| Crystal | Space group | Case | Method | Remark | Substitution energy [eV] |
|---|---|---|---|---|---|
| eta-MgZn2 | P63/mmc | Pb substituting for Mg, 1 in 12 | PW91 | doubtful: it includes the strain energy of another functional's geometry | 1.31 |
| La2Bi | I4/mmm | Hf substituting for La (5-fold site), 1 in 20 | RPBE | doubtful: it includes the strain energy of another functional's geometry | 2.28 |
| InSb | P3m1, trigonal | Ge-on-In substitution, substituted fraction x = 1/18 | PET-OMAD-S (machine-learned potential) | - | 0.56 |
| TiW | Cmmm | Mn substituting for Ti, 1 in 16 | DFT (r2SCAN) | doubtful: it includes the strain energy of another functional's geometry | -0.01 |
| orthorhombic ReMo$_{3}$S$_{8}$ | No. 25 | substitutional I on the S site (site 1 of 4), 1 in every 16 substituted | DFT (PBE) | doubtful: it includes the strain energy of another functional's geometry | 1.32 |
| C | - | N substitutional in a sheet, substituted fraction x = 1/54 | DFT (PBE) | doubtful | 0.51 |
| Li$_{2}$Si$_{3}$Zn | Cm, monoclinic | As-on-Si substitution (next to 6 Li, 1 Si and 3 Zn), substituted fraction x = 1/12 | PET-OMAD-S (machine-learned potential) | - | -0.41 |
| ClNZr | R$\bar{3}$m, rhombohedral | Se-on-Cl substitution, substituted fraction x = 1/8 | DFT (LDA) | doubtful: it includes the strain energy of another functional's geometry | 3.10 |
| trigonal Cs3Sb2Br9 | P-3m1 | Ge substituting for Sb, 1 in 4 | DFT (PBE) | - | 0.70 |
| ordered Ge$_{0.4}$Si$_{0.6}$ | Imm2, orthorhombic | Sb-on-Ge substitution (site 2 of 4), substituted fraction x = 1/12 | DFT (LDA) | doubtful: it includes the strain energy of another functional's geometry | 0.93 |
| AlCZr$_{2}$ MAX phase | P6$_{3}$/mmc, hexagonal | N-on-C substitution, substituted fraction x = 1/8 | SevenNet-l3i5 (machine-learned potential) | - | -1.78 |
| ordered Sc$_{0.5}$Al$_{0.5}$N | P3m1, trigonal | O-on-N substitution (next to 1 Al and 3 Sc), substituted fraction x = 1/18 | MACE-MPA-0 (machine-learned potential) | - | -3.04 |
| Tl3AsS3 | R3m | Si substituting for As, 1 in 4 | revPBE | doubtful: it includes the strain energy of another functional's geometry | -0.20 |
| Cs2AgAlCl6 | Fm-3m | Sn substituting for Al, 1 in 4 | r2SCAN+D3(BJ)-ATM | doubtful: it includes the strain energy of another functional's geometry | 2.70 |
| ScGa2AlN4 | P-42m | Pb substituting for Ga, 1 in 8 | DFT (PBEsol) | - | 3.63 |
| MgNi | Pm$\bar{3}$m, cubic | Au-on-Ni substitution, substituted fraction x = 1/16 | SevenNet-0 (machine-learned potential) | - | -1.03 |
| ordered AlTe$_{0.5}$Se$_{0.25}$S$_{0.25}$ | P3m1, trigonal | Ge-on-Al substitution (site 2 of 4), substituted fraction x = 1/16 | MACE-MPA-0+D3(BJ) (machine-learned potential) | - | 1.01 |
| ordered BaZr$_{0.5}$Ti$_{0.5}$O$_{3}$ | Fm$\bar{3}$m, cubic | Hf-on-Ti substitution, substituted fraction x = 1/4 | LAK | doubtful: it includes the strain energy of another functional's geometry | -1.56 |
| ordered Ge$_{0.5}$Sn$_{0.5}$O$_{2}$ | Cmmm, orthorhombic | Sb-on-Ge substitution, substituted fraction x = 1/4 | DFT (LDA) | doubtful: it includes the strain energy of another functional's geometry | 2.39 |
| Al$_{2}$Mg | I4$_{1}$/amd, tetragonal | Zn-on-Al substitution, doped at 1 in 16, biaxially strained by +1.5% in the (001) plane | PET-OMAD-S (machine-learned potential) | - | -0.19 |
| Ni$_{3}$Pd$_{3}$Rb$_{4}$S$_{8}$ | C2, monoclinic | Cr-on-Ni substitution (site 3 of 3), substituted fraction x = 1/6 | DFT (r2SCAN) | - | -0.51 |
| InN | F$\bar{4}$3m, cubic | Ge-on-N substitution, substituted fraction x = 1/16 | vdW-DF-C09 | doubtful: it includes the strain energy of another functional's geometry | 2.94 |
| ordered Hg$_{0.5}$Zn$_{0.5}$S$_{0.75}$Se$_{0.25}$ | P3m1, trigonal | Cd-on-Zn substitution (site 1 of 4), substituted fraction x = 1/12 | DFT (LDA) | doubtful: it includes the strain energy of another functional's geometry | 0.22 |
| SnGe2SeTe2 | Cm | In substituting for Ge (site 1 of 2), 1 in 8 | DFT (r2SCAN) | doubtful | -0.51 |
| NiSi$_{2}$Ti | Pmmm, orthorhombic | Hf-on-Ti substitution, substituted fraction x = 1/8 | DFT (PBEsol) | - | 0.42 |
| rock-salt SnSe | Fm-3m | Ag substituting for Sn, 1 in 16 | DFT (PBE) | doubtful | 0.72 |
| CdPbTi$_{2}$ | Pmmm, orthorhombic | Mg-on-Cd substitution, substituted fraction x = 1/8 | WC | doubtful: it includes the strain energy of another functional's geometry | 0.25 |
| SSeW | P3m1, trigonal | Ta-on-W substitution (next to 6 S), substituted fraction x = 1/12 | PET-OMat-S+D3(BJ) (machine-learned potential) | - | -1.03 |
| InGa5N6 | P3m1 | O substituting for N (site 1 of 6), 1 in 18 | PBEsol+D3(BJ) | doubtful: it includes the strain energy of another functional's geometry | -1.30 |
| SSeTi | - | Bi-on-Se substitution in a sheet, substituted fraction x = 1/12 | DFT (PBE) | doubtful | 1.51 |
| Sr2ZrTiO6 | I4/m | Ba substituting for Sr, 1 in 6 | DFT (PBEsol) | doubtful: two programs disagree under PBEsol | 0.25 |
| ordered Ge$_{0.5}$SiSn$_{0.5}$C | P3m1, trigonal | P-on-C substitution (next to 4 Si), substituted fraction x = 1/8 | DFT (LDA) | doubtful: it includes the strain energy of another functional's geometry | -1.20 |